{"formula": "monoclinic hafnia", "case": "pair made of a tin-for-hafnium substitution and an yttrium-for-hafnium substitution, charge +1, spin 1, about C1 symmetry, nucleus: O with 3 Hf at 2.15 to 2.20 Å and 1 O at 2.25 Å, 4.55 Å from the atom with the most spin", "xc": "HSE06", "¹⁷O HFC principal value Aii (lowest in magnitude) [MHz]": 20.2, "¹⁷O A-tensor eigenvalue of intermediate magnitude [MHz]": 20.6, "¹⁷O HFC principal value Aii (greatest in magnitude) [MHz]": -125, "core contribution to the ¹⁷O Fermi contact term [MHz]": 41.5}
{"formula": "α-Al2O3", "sg": "R-3c", "case": "Ge on Al's site next to Ge on Al's site, charge +1, spin 1/2, about C3 symmetry, nucleus: O with 2 Al at 1.85 to 1.88 Å and 1 Ge at 1.93 Å, 2.25 Å from the atom with the most spin, mean of 3 alike", "xc": "HSE06", "remark": "this charge is never the stable one", "¹⁷O HFC principal value Aii (lowest in magnitude) [MHz]": -46.6, "¹⁷O A-tensor eigenvalue of intermediate magnitude [MHz]": -46.9, "¹⁷O HFC principal value Aii (greatest in magnitude) [MHz]": -80.1, "core contribution to the ¹⁷O Fermi contact term [MHz]": 8.32}
{"formula": "monoclinic zirconium dioxide", "case": "nickel-for-zirconium substitution, charge +2, spin 1, about C1 symmetry, nucleus: O with 3 Zr at 2.15 to 2.23 Å, 2.57 Å from the atom with the most spin", "xc": "HSE06", "remark": "a lower, rearranged state exists", "¹⁷O HFC principal value Aii (lowest in magnitude) [MHz]": 35.7, "¹⁷O A-tensor eigenvalue of intermediate magnitude [MHz]": 36.2, "¹⁷O HFC principal value Aii (greatest in magnitude) [MHz]": -148, "core contribution to the ¹⁷O Fermi contact term [MHz]": 52.5}